{"compound": "MoGa2", "space_group": "P6_222, hexagonal", "method": "PET-OMAD-S (machine-learned potential)", "formation energy [eV per atom]": -0.03}